{"formula": "tetragonal (P42/nmc) HfO2 with La on 9.38% of the cation sites and P on 9.38% of the cation sites", "case": "stress-free, one quasi-random Hf26La3P3O64 cell", "xc": "HSE06 on r2SCAN+rVV10 geometries", "remark": "not checked against measurements; the tetragonal cell is distorted, and is tetragonal only on average", "calculated bandgap energy (counting any defect levels) [eV]": 5.83}
{"formula": "loss of one H atom from adsorbed (CH3)2NNH2 to the Ru(0001) surface, leaving CH3N(CH2)NH2* and H*, at a PF3 precoverage of 2.9 per nm²", "case": "1.02 nm² cell", "xc": "RPBE//rev-vdW-DF2", "barrier height from the adsorbed reactant to the transition state [eV]": 0.85, "transition-state energy relative to that on the clean surface, both referenced to the gas phase [eV]": 0.05}
{"formula": "a shorted capacitor of polar (Pca21) ZrO2 (001) between Ti-ended TiC(111) electrodes", "case": "8 cation planes thick, rock-salt TiC strained to fit the film, abrupt single-domain model, polarization counted from cubic fluorite", "xc": "PBEsol with a finer k-mesh on r2SCAN+rVV10 geometries", "remark": "the same calculation in HSE06 missed its lab check; the film became distorted at an interface", "electron SBH at the interface on the tail side of the polarization vector [eV]": 0.45, "electron barrier Φe at the interface with positive bound polarization charge [eV]": 0.35, "hole barrier Φh at the interface with negative bound polarization charge [eV]": 3.38, "hole SBH at the interface on the head side of the polarization vector [eV]": 3.49}
{"formula": "one Zn atom on suspended single-layer 1H-MoSe2 with one O substituting for Se on the upper side", "xc": "HSE06+rVV10 on r2SCAN+rVV10 geometries", "remark": "not checked against measurements", "Eb(top→bottom) through the sheet, referenced to the landing site [eV]": 3.27, "through-sheet diffusion barrier from below, starting at the landing site [eV]": 3.05}
{"formula": "ordered AlSb0.5As0.5", "sg": "P-4m2", "case": "substitutional bismuth on the aluminum site, ordered alloy", "xc": "DD-RSH-CAM", "remark": "spin-orbit coupling matters here, and is left out; a charge may not be stable", "trap level Et − Ev (+2/+1) [eV]": 0.21, "trap depth Ec − Et (+2/+1) [eV]": 1.21}
{"formula": "the reaction CH3C(C)NH2* → CH2C(C)NH2* + H* on Co/Si-terminated CoSi2(110)", "xc": "optB88-vdW//rev-vdW-DF2", "remark": "not checked against measurements", "reaction energy relative to isolated adsorbed species, without coadsorbate interactions [eV]": 0.49}
{"formula": "a-InGaO (In:Ga = 1:1)", "case": "Ga atom (bonded to 4 O at 1.80 to 1.91 Å), defect-free, quenched sample 8", "xc": "LAK on r2SCAN geometries", "remark": "such values missed their lab check; a learned potential made the glass; the sign means little, as η is near 1", "⁷¹Ga NMR quadrupolar coupling parameter C_Q [MHz]": -16.2}
{"formula": "amorphous indium gallium zinc oxide with an atomic ratio of In:Ga:Zn = 1:4:1", "case": "O atom (of a hydroxyl; neighbours Zn at 1.91 Å (which has 4 O), In at 2.18 Å (6 O); H at 0.973 Å; 0.97 Å from the defect) at interstitial H (charge +1; as a hydroxyl; nearest metals Zn at 2.4 Å, Ga at 2.6 Å, In at 2.7 Å, Ga at 2.9 Å and Ga at 3.3 Å)", "xc": "r2SCAN with a full core hole", "remark": "such values missed their lab check; a learned potential made the glass", "defect-induced shift of the same atom's O K-edge onset [eV]": 1.18, "O K-edge XAS centroid shift vs. the same atom in the defect-free structure [eV]": 0.61}
{"formula": "4H-silicon carbide", "case": "Rh on the Si site (Rh_{Si}), 4H polytype, charge 0, spin 1/2, on the hexagonal site of Si, about Cs symmetry, nucleus: C with 4 Si at 1.88 to 1.89 Å, 4.76 Å from the atom with the most spin", "xc": "HSE", "smallest-magnitude principal component of the carbon-13 HFC tensor [MHz]": 13.1, "A(¹³C) principal value (second largest in magnitude) [MHz]": 13.1, "principal ¹³C hyperfine coupling constant of largest magnitude [MHz]": 18.7, "core-polarization contribution to the ¹³C isotropic hyperfine coupling constant [MHz]": -1.74}
{"formula": "cubic strontium titanate", "sg": "Pm-3m", "case": "Pt in an interstitial position (Pt_{i})", "xc": "HSE", "remark": "a lower state may be missing; a further charge may be stable; a charge may not be stable; this method missed its lab check", "highest stable charge state [e]": 4}
{"formula": "α-cristobalite SiO2(101) with 4.9 single silanols per nm²", "case": "band of the O-H stretch of hydrogen-bonded OH bonded to Hf and Si (one mode per cell) at the reacting site before the step O-HfI3* + NH3 → O-HfI2(NH2)* + HI (earlier: HfI4 binds at O-H and loses I as HI), 1.6 nm² cell", "xc": "GGA-PBEsol", "mean length of the bonds involved in the stretch [Å]": 1.002}
{"formula": "amorphous InGaZnO4 (cooled at 270 K/ps)", "case": "O atom (of a hydroxyl; neighbours Zn at 1.97 Å (which has 4 O), Zn at 2.06 Å (4 O), Ga at 2.10 Å (5 O); H at 0.984 Å; 0.98 Å from the defect) at interstitial H (charge +1; as a hydroxyl; nearest metals Zn at 2.3 Å, Zn at 2.5 Å, Ga at 2.7 Å, Ga at 3.0 Å and In at 3.0 Å)", "xc": "LAK ΔSCF on r2SCAN geometries", "remark": "a learned potential made the glass; without the cell's charged background, about 0.2 eV higher per unit of positive charge", "oxygen 1s core-level binding energy minus its mean value in the film without defects [eV]": 1.59}
{"formula": "bilayer of HfSSe (Se-Hf-S from the bottom) on HfSSe (S-Hf-Se from the bottom) in AbC AbC stacking", "case": "sites lettered from the bottom, anions in capitals", "xc": "HSE06 on r2SCAN+rVV10 geometries", "remark": "not checked against measurements", "calculated bandgap energy [eV]": 1.48}
{"formula": "wurtzite gallium nitride", "case": "vacancy–Be defect pair (Vac_{Ga}–Be_{Ga}), charge -1, spin 3/2, about C1 symmetry, nucleus: Ga with 4 N at 1.93 to 1.96 Å, 1.93 Å from the atom with the most spin", "xc": "HSE", "remark": "the isotropic part lacks core polarization", "⁶⁹Ga principal hyperfine coupling constant (smallest in magnitude) [MHz]": -38.6, "gallium-69 hyperfine parameter along the principal axis of second-strongest coupling [MHz]": -40.1, "principal value of A(⁶⁹Ga) with the greatest magnitude [MHz]": -40.8}
{"formula": "cubic Sc2O3", "sg": "Ia-3", "case": "Al on Sc's site, on the Sc site with 6 O neighbours at a mean 2.12 Å, net spin 0 μB at charge 0 and 1 μB at charge -1", "xc": "r²SCAN", "remark": "one charge would lose its carrier to a band; such energies were too low in their lab check", "E_opt (vertical), electron photoionization to the conduction band from charge -1 [eV]": 0.85, "vertical PL energy, valence band hole captured by the defect at q = -1 [eV]": 3.58}
{"formula": "adsorption of H2 on fluorinated anatase TiO2(101) bearing 5.2 terminal and 5.2 bridging F per nm²", "case": "coverage 0.86 per nm², intact", "xc": "r2SCAN+rVV10", "remark": "not checked against measurements", "adsorbate binding energy Eb (more negative = stronger binding) [eV]": -0.06}
{"formula": "loss of one Cl atom from adsorbed RhCl(PF3)2 to the Rh(111) surface, leaving Rh(PF3)2* and Cl*, at a CO precoverage of 7.6 per nm²", "case": "1.57 nm² cell", "xc": "harmonic transition-state theory on rev-vdW-DF2", "remark": "this method missed its lab check on clean surfaces' barriers; may be too fast, as any rise to the separated fragments isn't counted", "log10 kf(200 °C) in s⁻¹": 10.5, "log10 kf(300 °C) in s⁻¹": 10.9, "log10 kf(400 °C) in s⁻¹": 11.2, "log10 of the unblocked reaction probability per gas-surface encounter at 300 °C (no blocking by the layer)": 0.0}
{"formula": "SiO2 on strained Si0.5Ge0.5(001), lattice-matched in-plane to Si", "case": "Si dangling bond (backed by two Si and one Ge, a model of the Pb1 centre) near the interface, 1.0 Å into the Si0.5Ge0.5 from interface 1, total charge 0, reaction: Si• + NH3 → Si-NH2 + H", "xc": "HSE06 + transition-state theory with a kT/h prefactor", "remark": "one path at one site in one model; the bonds that change differ from those named; the released atom ends up bonded, not free; not checked against measurements", "lg(kf/s⁻¹), ZPE-corrected, at 125 °C": -6.8, "lg(kf/s⁻¹), ZPE-corrected, at 400 °C": 1.5}
{"formula": "ferroelectric orthorhombic hafnium oxide", "case": "H–F defect pair (H_{i}–F_{O}), charge -1, spin 1/2, on the O site with 3 Hf at a mean 2.10 Å, about C1 symmetry, nucleus: Hf with 6 O at 2.10 to 2.41 Å, 1 F at 2.13 Å and 1 H at 2.19 Å, 3.52 Å from the atom with the most spin", "xc": "PBEsol on HSE06 geometries", "remark": "this charge is never the stable one; the electron may be partly the host's own", "net unpaired spin inside the atomic Voronoi polyhedron [electrons]": 0.171}
{"formula": "amorphous indium gallium zinc oxide with an atomic ratio of In:Ga:Zn = 1:1:2", "case": "Ga atom (neighbours O at 1.89, 1.96 and 2.20 Å; H at 1.79 Å; nearest metal Ga at 2.83 Å; 1.79 Å from the defect) with the most spin in its sphere at an O vacancy holding one H (charge 0; as H on metal; the missing O was bonded to 1 In, 1 Ga and 1 Zn; nearest metals In at 2.0 Å, Zn at 2.2 Å, Ga at 2.4 Å, Zn at 3.1 Å and Zn at 3.2 Å)", "xc": "r²SCAN", "remark": "not checked against measurements; a learned potential made the glass; it may ionize in a larger cell; this method's Ga and In couplings were 30 to 70% too small in two measured radicals; the isotropic part lacks core polarization; this form is never the stable one in HSE06", "⁶⁹Ga isotropic hyperfine coupling constant [MHz]": 3445, "⁶⁹Ga hyperfine tensor principal component with the smallest absolute value [MHz]": 3390, "⁶⁹Ga HFC tensor principal value of intermediate magnitude [MHz]": 3398, "⁶⁹Ga hyperfine tensor eigenvalue of greatest magnitude [MHz]": 3547}
{"formula": "hydroxylated alpha-Al2O3 (0001) carrying 15.3 × 10¹⁴ bridging OH/cm²", "case": "band of the C-O stretch of CO bonded to Ru (the higher in wavenumber of 2 such; one mode per cell) at the reacting site after the step Ru(chd)(CO)3 → Ru(chd)(CO)2* + CO (chd = 1,3-cyclohexadiene), 1.4 nm² cell", "xc": "rev-vdW-DF2", "remark": "the product may have lower forms", "mean length of the bonds involved in the stretch [Å]": 1.167}
{"formula": "otherwise uncovered AlN(11-20)", "case": "reaction NH3(g) + C2H5* → NH2* + C2H6(g) (exchange with a surface group; the molecule's H atom bonds to the surface group's C atom, and the rest of the molecule stays on the surface) at a surface Al atom, a neighbouring N bears H, 1.07 nm² cell", "xc": "RPBE//r2SCAN+rVV10", "remark": "not checked against measurements", "E(pre-reaction complex) − E(surface) − E(gas-phase reactant) [eV]": -1.15, "E(separated products) − E(separated reactants) [eV]": -1.06}
{"formula": "Al(C2H5)3(a) → Al(C2H5)2(a) + C2H5(a) on Al-terminated Al3Ta(110) with 5.0 adsorbed C2H5 per nm²", "case": "1.4 nm² cell", "xc": "r2SCAN+rVV10//rev-vdW-DF2", "remark": "the same calculation in rev-vdW-DF2 missed its lab check on clean surfaces' barriers; the layer rearranges into a higher form than its reference, and a lower one may exist; no saddle, and the path may rise further", "E_max(proposed path) − E(gas-phase reactant) [eV]": 0.99}
{"formula": "S replacing Al at the θ-CuAl2(001)/WC-type TaN(0001) coincidence interface (Al-terminated CuAl2, Ta-terminated TaN)", "case": "one solute atom per 1.08 nm², matched at 3:15 surface cells, rotated by 15°, TaN strained by 0.1% and -3.7%", "xc": "r²SCAN", "remark": "not checked against measurements; an idealized interface, with no sites tried inside the TaN; the host has moments that may be an artifact; the conductor would break within itself first; the fracture surfaces are metastable", "energy of segregation to the TaN free surface created by fracture, from a substitutional site in bulk CuAl2 (negative if exothermic) [eV]": -4.22}
{"formula": "monoclinic zirconia", "case": "O–Nb defect pair (O_{i}–Nb_{Zr}), in its lowest form at each charge", "xc": "HSE", "remark": "not checked against measurements", "relaxation volume for q = -2, EF at the VBM [Å^3]": -1.0, "V_rel (q = -2, EF = CBM) [Å^3]": 0.2}
{"formula": "a-Al2O3 on a-InGaZn4O7", "case": "added N atom (bonded to 3 Al at 1.85 to 1.91 Å and 1 Zn at 2.04 Å; 2.4 Å into the amorphous Al2O3 from the interface) at an O vacancy with 2 N in place of 2 O beside it (charge 0; 1.3 Å into the amorphous Al2O3 from the interface) in a stack", "xc": "r2SCAN ΔSCF on HSE06 geometries", "remark": "atoms' shifts narrowly missed their lab check; one small model of the interface; includes a wider rearrangement of the stack; atoms move off their sites", "core-level N 1s binding energy (on a scale that puts the mean O 1s line of the amorphous Al2O3 at 531 eV, calibrated to one measured line of each element) [eV]": 395.47}
{"formula": "Ge-H oxidation step for SiGe in aqueous PAA (peracetic acid) modeled with the Ge(GeH3)(SiH3)2-H cluster", "case": "3 further explicit waters, etchant at 1 mol/L, one-step oxidation", "xc": "ωB97M-V/SMD//B3LYP-D4", "remark": "this method missed its lab check; the change with temperature is unreliable; B3LYP-D4 and ωB97M-V disagree, so the saddle may be misplaced; probably too high, as this functional overestimates saddles with a long O-O bond; ωB97M-V's barriers for Ge and SiGe are far above those from measured etch rates", "ΔG‡(80 °C, largest rise from reactants or any earlier minimum) [kJ/mol]": 128.7, "log10 of the Eyring rate constant per bond (s⁻¹) at 80 °C and 1 M etchant": -6.2}
{"formula": "elementary step MoCl4* + * → MoCl3* + Cl* on Mo5Si3(110) with Si termination", "xc": "optB88-vdW//rev-vdW-DF2", "remark": "this method puts whole depositions too far uphill; a bond is so stretched that an adsorbate may be little more than its pieces", "reaction energy relative to isolated adsorbed species, without coadsorbate interactions [eV]": -1.38}
{"formula": "a-InGaO (In:Ga = 1:2)", "case": "O atom (bonded to 1 In and 2 Ga at 1.79 to 2.10 Å), defect-free, quenched sample 6", "xc": "LAK on r2SCAN geometries", "remark": "such values missed their lab check; a learned potential made the glass; the sign means little, as η is near 1", "¹⁷O quadrupole coupling constant (C_Q) [MHz]": -4.36}
{"formula": "silicon-I", "case": "Pt–Ge defect pair (Pt_{Si}–Ge_{Si}), net spin 0 μB at charge 0 and 1 μB at charge -1", "xc": "HSE", "remark": "the spin is unsure; the pair isn't bound at some charges", "configuration coordinate displacement ΔQ for the 0/-1 transition [amu^½ Å]": 3.32, "ΔR_max between charge states 0 and -1 [Å]": 0.20}
{"formula": "HZO", "sg": "P21", "case": "Ce on the Hf site (Ce_{Hf}), an ordered alloy", "xc": "HSE", "remark": "not checked against measurements", "PL FWHM (300 K, hole capture, initial charge -1) [eV]": 0.68}
{"formula": "As vacancy complexed with 2 H near the Al2O3/Ga-terminated GaAs(001) heterointerface", "case": "1.7 Å into the GaAs from interface 1, the upper cation-terminated (001) face of GaAs against Al2O3", "xc": "HSE", "remark": "one site in one model", "total spin magnetization in charge state -1 [μB]": 0.00}